Computed values

Calculations on the Σ3 (110) twist grain boundary in fcc Rh with r2SCAN (remark: not checked against measurements; the cut leaves faces that lie above the crystal's plain ones) yield a work of separation per unit area of 4.30 J/m².
Calculations on slip by [100] on (001) in AuAl2 in Fm-3m (between atomic planes 1.50 Å apart) with RPBE on r2SCAN geometries (remark: not checked against measurements) yield an unstable stacking fault energy γ_usf with relaxation only normal to the slip plane of 1182 mJ/m².
Calculations on (Be, Ti)-codoped w-GaN with Be on 16.7% and Ti on 16.7% of cation sites (fully relaxed, single Ga32Be8Ti8N48 SQS) with HSE06 (remark: not checked against measurements) yield an a lattice parameter of 3.151 Å and a c of 5.057 Å.
With RPBE//rev-vdW-DF2, we obtain for the (112) tetragonal WSi2 surface in I4/mmm (outer planes as cut: Si/W/Si/Si at depths of 0.0/0.7/1.3/2.0 Å, axes: 3.2 × 3.2 × 7.9 Å) (remark: not checked against measurements) a γ_surf of 2.22 J/m².
Calculations on the band of the umbrella of CH3 bonded to Si (2 modes per cell) at the reacting site after the step O-H* + SiMe3(NMe2) → O-SiMe2(NMe2)* + CH4 on amorphous SiO2 surface with 4.1 OH groups per nm² (slab model with a cell area of 1.5 nm²) with r2SCAN+rVV10 (remark: one small patch, and a learned potential made the glass; noisy force constants; the product may have lower forms) yield a fraction of the band's vibrational character from the assigned motion of 79 %.
Calculations on Sn(tBu)(NMe2)3 adsorbed on bare Cu(111) (coverage 0.67 per nm², reacted: split into SnC8H21N2 (on Cu) and C2H6N (on Cu), 1 Sn-N and 1 C-H bonds opened and 1 N-H bond formed) with rev-vdW-DF2 (remark: the same calculation in r2SCAN+rVV10 missed its lab check; other products may be lower) yield a reaction energy for chemisorption from the gas, with reaction at the surface (negative = exothermic) of -2.35 eV.
Calculations on an I atom (in H2ISi; bonded to Si, and to Zr of the surface) of reacted SiH2I2 (split into H2ISi (on O and Zr) and I (on Zr)) on bare (-111) surface of monoclinic ZrO2 (θ = 0.75 nm⁻²) with HSE06 ΔSCF on r2SCAN+rVV10 geometries (remark: its lab check passed, but had no case like this; other products may be lower) yield an I 3d5/2 binding energy (referenced to the vacuum level of the adsorbate-free surface, calibrated to one measured line) of 625.54 eV.
Calculations on O_i in Si (lowest-energy structure on the migration pathway) with r2SCAN (remark: a doubtful electronic state; this method missed its lab check) yield a lowest principal elastic dipole moment at charge 0 (positive sign: defect expands the lattice) of 2.4 eV, a second-largest principal component of the elastic dipole tensor for charge state 0 (positive if the defect expands the lattice) of 2.4 eV and a maximum eigenvalue of the elastic dipole tensor P_ij for q = 0 (positive = expansive) of 17.7 eV.
Calculations on corundum (Al2O3) with PBEsol yield a shortest Al–O distance around Al (×3) of 1.86 Å, an Al–O bond-stretching force constant (3 nearest O neighbours) of 6.4 eV/Å², an aluminum–oxygen separation for the 4th to 6th closest neighbouring oxygen atoms of 1.97 Å and a k_stretch(Al–O) for the 4th–6th nearest O of 1.6 eV/Å².
With r2SCAN-D4/SMD//B3LYP-D4, we obtain for hydrolytic Si–N scission mediated by aqueous H3PO4 in a Si(NH2)F2-N(SiH3)2 cluster representing silicon nitride (associative pathway, 3 additional explicit waters, etchant concentration 1 mol/L) (remark: this method missed its lab check) a free energy ΔG of the fourth reaction intermediate referenced to infinitely separated reactants (adduct, 25 °C) of -27.5 kJ/mol, a Gibbs energy change from the isolated reactants to the fifth transition state (H transfer) at 25 °C of 7.7 kJ/mol, a ΔG of the fifth intermediate (adduct) vs. separated reactants at 25 °C of -13.9 kJ/mol, a G(TS6, Si-N breaking) − G(separated reactants) at 25 °C of 6.2 kJ/mol and a Gibbs energy ΔG of the post-reactive complex relative to the reactants at infinite separation (25 °C) of -54.8 kJ/mol.
Calculations on ClF3 on TiN(111) capped by 1 ML O in the N lattice sites of the next layer (coverage 1.08 per nm², reacted: split into FCl (unbound) and 2 × F (on Ti), 2 Cl-F bonds opened) with r2SCAN+rVV10 (remark: not checked against measurements; an idealized termination; other products may be lower) yield a reaction energy for chemisorption from the gas, with reaction at the surface (negative = exothermic) of -6.96 eV.
Calculations on the reaction Te(SH)2(g) + e⁻ → Te(SH)(g) + SH⁺(g) + 2e⁻ with CCSD(T)//ωB97X-D3(BJ) (remark: not checked against measurements) yield a thermochemical onset at 0 K of 12.49 eV.
Calculations on bis(ethylcyclopentadienyl)ruthenium adsorbed on a full inhibitor layer of 3-hexyne (bound by hexyne + H* → C6H11*; 2.5 per nm²), less one molecule per cell, on OH-terminated amorphous HfO2 (6.7 OH nm⁻²) (1.19 nm² periodic slab model) with transition-state theory on r2SCAN+rVV10 (remark: not checked against measurements; crowded by its periodic images; one patch of a glass that a learned potential made; with estimated vibrations) yield an Arrhenius activation energy for molecular desorption (250 °C) of 0.88 eV, a log10 of the pre-exponential for desorption of the adsorbed molecule without reaction, in s⁻¹, at 250 °C of 18.2, a log10 k_des (k_des in s⁻¹) for desorption of the intact molecule at 150 °C of 7.8, a log10 k_des (k_des in s⁻¹) for desorption of the intact molecule at 250 °C of 9.8 and a log10 k_des (k_des in s⁻¹) for desorption of the intact molecule at 350 °C of 11.1.
With r2SCAN, we obtain for a Ga atom (bonded to 4 O; 2.83 Å from the defect) at an O vacancy (charge +2; the missing O was bonded to 3 Ga; nearest metals Ga at 2.6 Å, Ga at 2.8 Å, Ga at 2.8 Å, Ga at 3.0 Å and Ga at 3.2 Å) in amorphous Ga2O3 (remark: not checked against measurements; a learned potential made the glass; without the cell's charged background, about 0.2 eV higher per unit of positive charge; with the core hole its sign may differ) an initial-state Ga 1s core-level binding energy shift relative to the Ga average in the defect-free film of -0.07 eV and an initial-state chemical shift of the Ga 1s XPS binding energy from the same atom's defect-free value of 0.03 eV.
With B2GP-PLYP-D3(BJ)//ωB97X-D3(BJ), we obtain for gaseous MoMeF2⁻ (quintet, anion of: difluoro(methyl)molybdenum) an electronic energy difference (triplet minus quintet) of 0.27 eV.
Calculations on a single Al adatom on uncoated NiAl(110) with r2SCAN+rVV10 (remark: this method missed its lab check on metal adatoms) yield an adsorption energy referenced to the isolated gas-phase atom (negative if bound) of -3.464 eV.
With HSE06+rVV10 on r2SCAN+rVV10 geometries, we obtain for one Y atom on free-standing monolayer 1H-WS2 with a vacancy of one W and three of its S neighbours (cut from the upper face) (remark: not checked against measurements; leaving the opening costs more) a through-sheet diffusion barrier from above, starting at the landing site of 0.66 eV, an E_b(bottom→top) through the sheet, referenced to the landing site of 0.22 eV and an energy barrier for passing through the monolayer from its lowest-energy site of 0.75 eV.
Calculations on an O atom (bonded to 1 Ga and 2 Zn; 2.68 Å from the defect) at an O vacancy holding one H (charge -1; as H on metal; the missing O was bonded to 3 In; nearest metals In at 1.6 Å, In at 1.9 Å, In at 2.1 Å, Zn at 3.0 Å and Zn at 3.3 Å) in amorphous InGaZnO4 of low density (4.75 g/cm³) with r2SCAN (remark: such values missed their lab check; a learned potential made the glass; it may ionize in a larger cell; metals trap two of the electrons, and in HSE06 such forms are almost never as stable as charge +1; the sign means little, as η is near 1) yield an oxygen-17 quadrupolar coupling C_Q of 4.62 MHz and a η_Q of 0.98.
With r2SCAN+rVV10, we obtain for the etch step (*N)2SiF2 + HF(g) + NH3(g) → (*N)SiF3 + *NH + NH3(g) (HF breaking the Si-N back bond, with NH3 as the proton's relay; once the site has reacted with 1 HF; the site also has a dative bond to *NH2) on β-Si3N4(0001) with 6.0 OH and 6.0 NH per nm² (1.50 nm² cell) (remark: not checked against measurements; other bonds change too; the surface is metastable, as it has a lower form) an overall reaction energy at the best site identified (reactants and products both separated) of -1.81 eV.
With ωB97M-V/SMD//B3LYP-D4, we obtain for the first transition state in the aqueous cleavage of the Si-O bond of SiF2-O in the ring SiF2O(SiH2O)2 (a cluster model of strained SiO2) by H3PO4 (3 further explicit waters, etchant at 1 mol/L, associative path; at this point: Si-O forms) a Si-O Wiberg bond order (bond to the leaving group) of 0.70, a partial charge on the central Si from IAO population analysis of 2.00 e, an IAO charge on the leaving O of -1.01 e and a Si-O Wiberg bond order (forming bond) of 0.21.
Calculations on CH2 adsorbed on Ir(111) precovered with 5.8 I per nm² (1.03 nm² cell) with rev-vdW-DF2 (remark: this method missed its lab check on clean surfaces; an adsorbed state may be short-lived) yield an E_form using CH4 gas and H2 gas as references of 1.09 eV and an E_ads − E_ads(clean surface), positive if weaker of 0.44 eV.
With r2SCAN on HSE06 geometries, we obtain for the V_C–V_C complex in cubic diamond (C) (charge +1, spin 1/2, about Cs symmetry, nucleus: C with 3 C at 1.49 to 1.51 Å, 2.64 Å from the atom with the most spin) (remark: may be spin-contaminated) a net spin within the atom's Voronoi cell of -0.344 electrons.
Calculations on the reaction B2H6(g) → BH3* + BH3(g) (dissociative adsorption; one BH3 stays on the Si atom) at the two atoms of one dimer (bare Si and bare P) on hydrogen-passivated (2×1) reconstruction of the silicon (001) surface, outside the reaction site (2.36 nm² simulation cell) with rev-vdW-DF2//r2SCAN+rVV10 (remark: not checked against measurements) yield an adsorption energy before reaction (negative if bound) of -0.24 eV, a reaction energy from separated reactants to separated products of 1.04 eV and a ΔE_rxn from the separated reactants to the separated products, at the most favourable site found of 0.74 eV.
Calculations on the gas-phase oxidative addition of CH3OH to RhCl(CO) to form RhH(CH3O)Cl(CO) with ωB97M-V//ωB97X-D3(BJ) (remark: this method missed its lab check on transition metals' reaction enthalpies) yield a heat of reaction ΔH at 298 K of -7.1 kJ/mol, a Gibbs free energy of reaction at 100 °C and 1 bar of 53.7 kJ/mol, a Gibbs free energy of reaction at 200 °C and 1 bar of 69.6 kJ/mol, a Gibbs free energy of reaction at 300 °C and 1 bar of 85.3 kJ/mol and a Gibbs free energy of reaction at 400 °C and 1 bar of 100.8 kJ/mol.